A (1 0 0)-oriented surface of tetragonal Sn₄CdTe₅ (I4) (9.8 Å slab) was studied in LDA, where its electron affinity χ equals 4.28 eV.
Within PBEsol, monoclinic CaSr₅O₆ (C2/m) is found to have a bulk modulus B_0 of 96 GPa.